formula & system & functional & remark & result \\
\hline
amorphous indium gallium oxide with an atomic In:Ga ratio of 1:2 & O atom (bonded to 2 In and 1 Ga; 2.69 Å from the defect) at an O vacancy holding one H (charge +1; as H on metal; the missing O was bonded to 2 In and 1 Ga; nearest metals Ga at 1.9 Å, In at 2.2 Å, In at 2.4 Å, Ga at 3.0 Å and Ga at 3.4 Å) & HSE06 on r²SCAN geometries & such values missed their lab check; a learned potential made the glass & nuclear quadrupole coupling constant C_Q of ¹⁷O 6.65 MHz \\
amorphous InGaZnO4 & O atom (bonded to 1 In, 1 Ga and 1 Zn; 2.82 Å from the defect) at interstitial H (charge +1; as a hydroxyl; nearest metals In at 2.5 Å, In at 2.7 Å, In at 2.7 Å, Ga at 2.7 Å and Ga at 2.8 Å) & r²SCAN & such values missed their lab check; a learned potential made the glass & nuclear quadrupole coupling constant C_Q of ¹⁷O 4.36 MHz; quadrupolar asymmetry parameter η_Q 0.74 \\
amorphous gallium zinc oxide with an atomic Ga:Zn ratio of 5:1 & O atom (of a hydroxyl; neighbours Ga at 1.88 Å (which has 5 O), Zn at 2.20 Å (5 O); H at 0.964 Å; 0.96 Å from the defect) at interstitial H (charge -1; as a hydroxyl; nearest metals Ga at 2.6 Å, Zn at 2.7 Å, Ga at 3.1 Å, Ga at 3.2 Å and Ga at 3.3 Å) & LAK on r²SCAN geometries & such values missed their lab check; a learned potential made the glass; metals trap two of the electrons, and in HSE06 such forms are almost never as stable as charge +1; includes a lasting rearrangement of the glass & nuclear quadrupole coupling constant C_Q of ¹⁷O -7.14 MHz; quadrupolar asymmetry parameter η_Q 0.34 \\
amorphous indium zinc oxide with an atomic In:Zn ratio of 1:1 & O atom (of a hydroxyl; neighbours Zn at 2.02 Å (which has 4 O), In at 2.19 Å (6 O); H at 0.993 Å; 0.99 Å from the defect) at interstitial H (charge -1; as a hydroxyl; nearest metals Zn at 2.5 Å, Zn at 2.5 Å, Zn at 2.6 Å, In at 2.6 Å and In at 2.6 Å) & LAK on r²SCAN geometries & such values missed their lab check; a learned potential made the glass; metals trap two of the electrons, and in HSE06 such forms are almost never as stable as charge +1 & nuclear quadrupole coupling constant C_Q of ¹⁷O -5.89 MHz; quadrupolar asymmetry parameter η_Q 0.47 \\
non-crystalline In–Ga–Zn oxide with [In]:[Ga]:[Zn] = 1:1:2 & O atom (bonded to 2 In, 1 Ga and 1 Zn; 3.52 Å from the defect) at an O vacancy holding one H (charge -1; as H on metal; the missing O was bonded to 2 In and 2 Zn; nearest metals Zn at 1.6 Å, In at 1.9 Å, Zn at 2.3 Å, In at 2.8 Å and Zn at 3.5 Å) & HSE06 on r²SCAN geometries & such values missed their lab check; a learned potential made the glass; metals trap two of the electrons, and in HSE06 such forms are almost never as stable as charge +1 & nuclear quadrupole coupling constant C_Q of ¹⁷O 2.25 MHz \\
non-crystalline In–Ga–Zn oxide with [In]:[Ga]:[Zn] = 1:3:6 & O atom (neighbours Ga at 1.92 Å (which has 4 O), Zn at 1.99 Å (4 O), Zn at 2.01 Å (4 O), Zn at 2.07 Å (4 O); 2.55 Å from the defect) at an O vacancy (charge +2; the missing O was bonded to 4 Zn; nearest metals Zn at 2.2 Å, Zn at 2.3 Å, Zn at 2.5 Å, Zn at 2.6 Å and Zn at 2.7 Å) & LAK on r²SCAN geometries & such values missed their lab check; a learned potential made the glass & nuclear quadrupole coupling constant C_Q of ¹⁷O 2.70 MHz; quadrupolar asymmetry parameter η_Q 0.43 \\
amorphous indium gallium oxide with an atomic In:Ga ratio of 3:1 & O atom (bonded to 4 In at 2.18 to 2.34 Å), pristine structure from quench run 1 & r²SCAN with semicore states & such values missed their lab check; a learned potential made the glass & nuclear quadrupole coupling constant C_Q of ¹⁷O 2.59 MHz \\
non-crystalline In–Ga–Zn oxide with [In]:[Ga]:[Zn] = 2:2:1 & O atom (bonded to 2 In, 1 Ga and 1 Zn at 1.88 to 2.36 Å), pristine structure from quench run 2 & HSE06 on r²SCAN geometries & such values missed their lab check; a learned potential made the glass & nuclear quadrupole coupling constant C_Q of ¹⁷O -2.65 MHz \\
non-crystalline In–Ga–Zn oxide with [In]:[Ga]:[Zn] = 5:1:6 & O atom (bonded to 2 In and 2 Zn at 1.98 to 2.17 Å), pristine structure from quench run 3 & HSE06 on r²SCAN geometries & such values missed their lab check; a learned potential made the glass & nuclear quadrupole coupling constant C_Q of ¹⁷O -2.30 MHz \\
non-crystalline In–Ga–Zn oxide with [In]:[Ga]:[Zn] = 4:2:3 & O atom (bonded to 1 In, 2 Ga and 1 Zn; 3.07 Å from the defect) at an O vacancy holding one H (charge +1; as H on metal; the missing O was bonded to 2 In and 2 Ga; nearest metals Ga at 1.8 Å, Ga at 2.1 Å, In at 2.5 Å, In at 2.5 Å and Zn at 3.2 Å) & HSE06 on r²SCAN geometries & such values missed their lab check; a learned potential made the glass & nuclear quadrupole coupling constant C_Q of ¹⁷O -3.33 MHz \\
non-crystalline In–Ga–Zn oxide with [In]:[Ga]:[Zn] = 2:1:1 & O atom (bonded to 2 In and 1 Ga; 3.53 Å from the defect) at interstitial H (charge -1; as a hydroxyl; nearest metals Ga at 2.4 Å, Zn at 2.5 Å, In at 2.6 Å, Zn at 2.7 Å and Ga at 3.1 Å) & r²SCAN & such values missed their lab check; a learned potential made the glass; metals trap two of the electrons, and in HSE06 such forms are almost never as stable as charge +1; includes a lasting rearrangement of the glass & nuclear quadrupole coupling constant C_Q of ¹⁷O 4.99 MHz; quadrupolar asymmetry parameter η_Q 0.17 \\
amorphous In-Ga oxide (In:Ga = 1:5) & O atom (bonded to 3 Ga at 1.82 to 1.92 Å), defect-free, quenched sample 1 & HSE06 on r²SCAN geometries & such values missed their lab check; a learned potential made the glass & nuclear quadrupole coupling constant C_Q of ¹⁷O 5.78 MHz \\
amorphous In-Ga-Zn oxide (In:Ga:Zn = 2:1:2) & O atom (bonded to 1 In, 1 Ga and 1 Zn; 3.27 Å from the defect) at an O vacancy (charge +2; the missing O was bonded to 2 Ga and 1 Zn; nearest metals Zn at 2.1 Å, Ga at 2.3 Å, Ga at 2.8 Å, Zn at 3.1 Å and In at 3.1 Å) & r²SCAN & such values missed their lab check; a learned potential made the glass & nuclear quadrupole coupling constant C_Q of ¹⁷O 4.00 MHz; quadrupolar asymmetry parameter η_Q 0.86 \\
amorphous In2O3 & O atom (bonded to 4 In; to 3 In without the defect; 3.71 Å from the defect) at interstitial H (charge -1; as a hydroxyl; nearest metals In at 2.6 Å, In at 2.7 Å, In at 3.0 Å, In at 3.2 Å and In at 3.2 Å) & LAK on r²SCAN geometries & such values missed their lab check; a learned potential made the glass; it may ionize in a larger cell; metals trap two of the electrons, and in HSE06 such forms are almost never as stable as charge +1; includes a lasting rearrangement of the glass & nuclear quadrupole coupling constant C_Q of ¹⁷O 2.54 MHz \\
amorphous In-Ga-Zn oxide (In:Ga:Zn = 1:3:2) & O atom (bonded to 1 In and 2 Ga; 3.12 Å from the defect) at an O vacancy (charge +2; the missing O was bonded to 2 In and 2 Zn; nearest metals In at 2.0 Å, In at 2.2 Å, Zn at 2.7 Å, Zn at 3.2 Å and Zn at 3.7 Å) & r²SCAN & such values missed their lab check; a learned potential made the glass & nuclear quadrupole coupling constant C_Q of ¹⁷O 4.69 MHz; quadrupolar asymmetry parameter η_Q 0.57 \\
non-crystalline In–Ga–Zn oxide with [In]:[Ga]:[Zn] = 4:1:1 & O atom (neighbours In at 2.03 Å (which has 5 O), In at 2.09 Å (5 O), In at 2.19 Å (6 O); 2.68 Å from the defect) at an O vacancy (charge +2; the missing O was bonded to 3 In and 1 Ga; nearest metals Ga at 2.1 Å, In at 2.5 Å, In at 2.5 Å, In at 2.6 Å and Zn at 2.8 Å) & r²SCAN & such values missed their lab check; a learned potential made the glass & nuclear quadrupole coupling constant C_Q of ¹⁷O 5.29 MHz; quadrupolar asymmetry parameter η_Q 0.61 \\